First-principles data

BaSrAu (space group P2/m) was studied in rVV10 (remark: doubtful: it includes the strain energy of another functional's geometry), where its energy of mixing ΔE_mix (reference states: Ba₂Au and Sr₂Au, both in space group P3̄m1) equals 2.539 meV atom⁻¹.